| Compound | System | Method | Remark | Adsorption energy (negative if bound) [eV] | Adsorption energy (against half a free F2 molecule) [eV] |
|---|---|---|---|---|---|
| atomic F adsorbed on hydroxylated hexagonal La2O3(0001), with 10.0 OH per nm² | coverage 0.83 per nm² | rev-vdW-DF2//r2SCAN+rVV10 | not checked against measurements; one of several forms of this termination; the surface is metastable, as it has a lower form | -3.60 | -2.42 |